DFT-PBEsol predicts that W(Nb) in NbTaO5 (space group P2/m) (1 out of 4) (remark: doubtful) has a c-axis length of 6.777 Å.